Simulation summary

- Au3 Ba2 Ga1 (Pmm2): r2SCAN reflectance at 450 nm 46 %, reflectance at 550 nm 45 %, reflectance at 633 nm 50 %, reflectance at 650 nm 53 %